Simulation summary

| compound | symmetry | case | theory | E(ε) − E(0) [meV/atom] | uniaxial stress (tension positive) [GPa] |
|---|---|---|---|---|---|
| NiAs-type barium monoxide | P6$_3$/mmc, #194 | ε_[1$\bar{1}$00] = +2.4%, uniaxial | PBEsol | 2.472 | 1.780 |